At the PBE level, a two-dimensional (2D) nanosheet of PtZrTiS6 (in-plane strain: +0.75%, biaxial) shows a mean electron mass of 1.25 m_e.

According to PBE, La4Hf3O12 (R-3, no. 148) has a mean electron mass of 1.66 m_e.

According to r2SCAN, scandium tantalate (ScTaO4) (Cmc21, no. 36) (under an applied pressure of 5 GPa) (remark: doubtful) has a mean electron mass of 2.00 m_e.

According to LDA, lead indium niobate (Pb2InNbO6) (Amm2, no. 38) has a mean electron mass of 0.77 m_e.